Ni<sub>2</sub>BiAsP<sub>2</sub> [P2<sub>1</sub>] / PET-OMat-S (machine-learned potential) / enthalpy of formation -0.16 eV per atom
FeCoNi [P3m1] / DFT (PBEsol) / enthalpy of formation 0.04 eV per atom
W2MoReS8 [Pm] / PET-OMat-S (machine-learned potential) (remark: doubtful: it includes the strain energy of another functional's geometry) / enthalpy of formation -0.70 eV per atom
GaTeCl [Pnnm], two-dimensional (2D) nanosheet, layer count 1 / PET-MAD-S 1.6+D3(BJ) (machine-learned potential) / enthalpy of formation -0.83 eV per atom
BaSrTi<sub>2</sub>O<sub>6</sub> (BST 50/50) [Amm2] / DFT (PBE) / enthalpy of formation -3.14 eV per atom
CdGeCl<sub>6</sub> [R3] / PBE+D3 (remark: doubtful: it includes the strain energy of another functional's geometry) / enthalpy of formation -0.98 eV per atom
In2GaAl3N6 [P31m] / DFT-LDA / enthalpy of formation -1.02 eV per atom
ordered Sc<sub>0.6</sub>In<sub>0.4</sub>N [Immm] / DFT (PBE) (remark: doubtful: it includes the strain energy of another functional's geometry) / enthalpy of formation -1.01 eV per atom
KAu<sub>4</sub>Sn<sub>2</sub> [I4/mcm] / PBE+D3(BJ) (remark: doubtful: it includes the strain energy of another functional's geometry) / enthalpy of formation -0.22 eV per atom
KSrCl<sub>3</sub> [P4/mbm] / r2SCAN meta-GGA / enthalpy of formation -2.54 eV per atom
Ni2Cu3Au3 [P2/m] / DFT (PBEsol) (remark: doubtful: it includes the strain energy of another functional's geometry) / enthalpy of formation 0.02 eV per atom
PtMo3Te4Se4 [Pm] / vdW-DF (remark: doubtful: it includes the strain energy of another functional's geometry) / enthalpy of formation -0.19 eV per atom